First-principles data

## Sr-doped tetragonal (P42/nmc) Hf0.5Zr0.5O2 with Sr on 6.25% of cation sites and compensating vacancies on 3.12% of O sites, clamped to the polar phase's (001) plane at 0% biaxial strain, in its own lowest orientation, one quasi-random Hf15Zr15Sr2O62 cell
GGA-PBEsol results
remark: not checked against measurements; the tetragonal cell is distorted, and is tetragonal only on average
shortest edge of the pseudocubic cell: 5.040 Å
middle edge of the pseudocubic cell: 5.096 Å
longest edge of the pseudocubic cell: 5.266 Å

## tetragonal (P42/nmc) ZrO2 with La on 6.25% of the cation sites and Nb on 6.25% of the cation sites, clamped to the polar phase's (001) plane at 0% biaxial strain, in its own lowest orientation, one quasi-random Zr28La2Nb2O64 cell
DFT-LDA results
remark: not checked against measurements
shortest edge of the pseudocubic cell: 5.052 Å
middle edge of the pseudocubic cell: 5.060 Å
longest edge of the pseudocubic cell: 5.231 Å

## monoclinic (P21/c) Hf0.5Zr0.5O2 with Te on 6.25% of the cation sites, stress-free, one quasi-random Hf15Zr15Te2O64 cell
GGA-PBEsol results
remark: not checked against measurements
shortest edge of the pseudocubic cell: 5.133 Å
middle edge of the pseudocubic cell: 5.197 Å
longest edge of the pseudocubic cell: 5.315 Å

## (Al, V) co-doped monoclinic HfO2 (P21/c) with 6.25% Al and 6.25% V on the cation sites, stress-free, one quasi-random Hf28Al2V2O64 cell
r²SCAN results
remark: not checked against measurements
shortest edge of the pseudocubic cell: 5.084 Å
middle edge of the pseudocubic cell: 5.104 Å
longest edge of the pseudocubic cell: 5.322 Å

## non-polar orthorhombic (Pbcn) Hf0.5Zr0.5O2 with Y on 12.5% of the cation sites and Ta on 12.5% of the cation sites, stress-free, one quasi-random Hf12Zr12Y4Ta4O64 cell
r²SCAN results
remark: not checked against measurements
shortest edge of the pseudocubic cell: 4.967 Å
middle edge of the pseudocubic cell: 5.244 Å
longest edge of the pseudocubic cell: 5.742 Å

## Bi-doped antipolar orthorhombic Pbca HfO2 with 6.25% Bi on the cation sites and 1.56% charge-compensating O vacancies on the O sites, stress-free, one quasi-random Hf30Bi2O63 cell
r²SCAN results
remark: not checked against measurements
shortest edge of the pseudocubic cell: 5.022 Å
middle edge of the pseudocubic cell: 5.099 Å
longest edge of the pseudocubic cell: 5.259 Å

## polar orthorhombic (Pca21) Hf0.5Zr0.5O2 with Ti on 6.25% of the cation sites, clamped to the polar phase's (001) plane at +3% biaxial strain, in its own lowest orientation, one quasi-random Hf15Zr15Ti2O64 cell
r²SCAN results
remark: not checked against measurements
shortest edge of the pseudocubic cell: 4.971 Å
middle edge of the pseudocubic cell: 5.181 Å
longest edge of the pseudocubic cell: 5.423 Å

## tetragonal (P42/nmc) HfO2 with Ca on 6.25% of the cation sites and compensating vacancies on 3.12% of the O sites, clamped to the polar phase's (001) plane at -2% biaxial strain, in its own lowest orientation, one quasi-random Hf30Ca2O62 cell
r²SCAN results
remark: not checked against measurements; the tetragonal cell is distorted, and is tetragonal only on average
shortest edge of the pseudocubic cell: 4.933 Å
middle edge of the pseudocubic cell: 5.152 Å
longest edge of the pseudocubic cell: 5.157 Å

## tetragonal Hf0.5Zr0.5O2:Ce (P42/nmc, Ce at 25% of cations), stress-free, one quasi-random Hf12Zr12Ce8O64 cell
GGA-PBEsol results
shortest edge of the pseudocubic cell: 5.146 Å
middle edge of the pseudocubic cell: 5.155 Å
longest edge of the pseudocubic cell: 5.239 Å

## monoclinic (P21/c) Hf0.5Zr0.5O2 with Gd on 12.5% of the cation sites, Ce on 6.25% of the cation sites and compensating vacancies on 3.12% of the O sites, stress-free, one quasi-random Hf13Zr13Gd4Ce2O62 cell
HSE results
remark: not checked against measurements
shortest edge of the pseudocubic cell: 5.215 Å
middle edge of the pseudocubic cell: 5.236 Å
longest edge of the pseudocubic cell: 5.371 Å

## Pca2₁ HfO2 with 6.25% Al on cation sites, compensated by vacancies on 1.56% of O sites, clamped to the polar phase's (111) plane at +3% biaxial strain, in its own lowest orientation, one quasi-random Hf30Al2O63 cell
DFT-LDA results
remark: not checked against measurements; the best-oriented polar phase is strongly distorted
shortest edge of the pseudocubic cell: 5.022 Å
middle edge of the pseudocubic cell: 5.063 Å
longest edge of the pseudocubic cell: 5.165 Å

## tetragonal (P42/nmc) HfO2 with Y on 6.25% of the cation sites and Nb on 6.25% of the cation sites, clamped to the polar phase's (001) plane at 0% biaxial strain, in its own lowest orientation, one quasi-random Hf28Y2Nb2O64 cell
r2SCAN+rVV10 results
remark: not checked against measurements; the tetragonal cell is distorted, and is tetragonal only on average
shortest edge of the pseudocubic cell: 5.030 Å
middle edge of the pseudocubic cell: 5.069 Å
longest edge of the pseudocubic cell: 5.240 Å

## Gd-doped tetragonal (P42/nmc) HfO2 with Gd on 6.25% of cation sites and compensating vacancies on 1.56% of O sites, clamped to the polar phase's (001) plane at +1% biaxial strain, in its own lowest orientation, one quasi-random Hf30Gd2O63 cell
r²SCAN results
remark: not checked against measurements; the tetragonal cell is distorted, and is tetragonal only on average
shortest edge of the pseudocubic cell: 5.100 Å
middle edge of the pseudocubic cell: 5.184 Å
longest edge of the pseudocubic cell: 5.320 Å

## monoclinic (P21/c) Hf0.5Zr0.5O2 with Si on 6.25% of the cation sites and uncompensated vacancies on 3.12% of the O sites, stress-free, one quasi-random Hf15Zr15Si2O62 cell
GGA-PBEsol results
remark: not checked against measurements
shortest edge of the pseudocubic cell: 5.105 Å
middle edge of the pseudocubic cell: 5.117 Å
longest edge of the pseudocubic cell: 5.317 Å

## antipolar Pbca polymorph of HfO2 co-substituted with aluminum (3.12% of metal sites) and scandium (3.12% of metal sites) and compensated by oxygen vacancies (1.56% of oxygen sites), stress-free, one quasi-random Hf30AlScO63 cell
r²SCAN results
remark: not checked against measurements
shortest edge of the pseudocubic cell: 5.003 Å
middle edge of the pseudocubic cell: 5.045 Å
longest edge of the pseudocubic cell: 5.217 Å

## monoclinic (P21/c) Hf0.5Zr0.5O2 with Mn on 9.38% of the cation sites and compensating vacancies on 4.69% of the O sites, stress-free, one quasi-random Zr15Hf14Mn3O61 cell
DFT-LDA results
remark: not checked against measurements
shortest edge of the pseudocubic cell: 5.088 Å
middle edge of the pseudocubic cell: 5.108 Å
longest edge of the pseudocubic cell: 5.245 Å

## Ca-doped tetragonal (P42/nmc) HfO2 with Ca on 3.12% of cation sites and compensating vacancies on 1.56% of O sites, clamped to the polar phase's (001) plane at -2% biaxial strain, in its own lowest orientation, one quasi-random Hf31CaO63 cell
GGA-PBEsol results
remark: not checked against measurements
shortest edge of the pseudocubic cell: 4.921 Å
middle edge of the pseudocubic cell: 5.099 Å
longest edge of the pseudocubic cell: 5.128 Å

## Lu-doped antipolar orthorhombic Pbca HfO2 with 6.25% Lu on the cation sites and 1.56% charge-compensating O vacancies on the O sites, stress-free, one quasi-random Hf30Lu2O63 cell
DFT-LDA results
remark: not checked against measurements
shortest edge of the pseudocubic cell: 4.960 Å
middle edge of the pseudocubic cell: 5.025 Å
longest edge of the pseudocubic cell: 5.184 Å

## polar orthorhombic (Pca21) Hf0.5Zr0.5O2 with Ca on 3.12% of the cation sites and compensating vacancies on 1.56% of the O sites, clamped to the polar phase's (111) plane at -3% biaxial strain, in its own lowest orientation, one quasi-random Zr16Hf15CaO63 cell
DFT-LDA results
remark: not checked against measurements
shortest edge of the pseudocubic cell: 4.968 Å
middle edge of the pseudocubic cell: 4.987 Å
longest edge of the pseudocubic cell: 5.132 Å

## antipolar orthorhombic (Pbca) Hf0.5Zr0.5O2, clamped to the polar phase's (111) plane at -1% biaxial strain, in its own lowest orientation, one quasi-random Hf16Zr16O64 cell
DFT-LDA results
remark: not checked against measurements
shortest edge of the pseudocubic cell: 4.959 Å
middle edge of the pseudocubic cell: 4.998 Å
longest edge of the pseudocubic cell: 5.174 Å

## antipolar orthorhombic (Pbca) HfO2 with Sr on 6.25% of the cation sites and compensating vacancies on 3.12% of the O sites, with the dopants filling adjacent cation planes in turn, normal to the polar phase's b axis, stress-free, Hf30Sr2O62 cell
GGA-PBEsol results
remark: not checked against measurements
shortest edge of the pseudocubic cell: 5.004 Å
middle edge of the pseudocubic cell: 5.103 Å
longest edge of the pseudocubic cell: 5.252 Å

## antipolar Pbca polymorph of Hf0.5Zr0.5O2 co-substituted with aluminum (12.5% of metal sites) and cerium (6.25% of metal sites) and compensated by oxygen vacancies (3.12% of oxygen sites), stress-free, one quasi-random Hf13Zr13Al4Ce2O62 cell
r2SCAN+rVV10 results
remark: not checked against measurements
shortest edge of the pseudocubic cell: 5.014 Å
middle edge of the pseudocubic cell: 5.055 Å
longest edge of the pseudocubic cell: 5.198 Å

## P42/nmc HfO2 containing 6.25 cation% Y, 3.12 cation% Ti and compensating vacancies on 1.56% of O sites, stress-free, one quasi-random Hf29Y2TiO63 cell
r2SCAN+rVV10 results
remark: not checked against measurements
shortest edge of the pseudocubic cell: 5.072 Å
middle edge of the pseudocubic cell: 5.073 Å
longest edge of the pseudocubic cell: 5.142 Å

## antipolar orthorhombic (Pbca) HfO2, clamped to the polar phase's (011) plane at +2% biaxial strain, in its own lowest orientation
GGA-PBEsol results
remark: not checked against measurements
shortest edge of the pseudocubic cell: 4.995 Å
middle edge of the pseudocubic cell: 5.064 Å
longest edge of the pseudocubic cell: 5.333 Å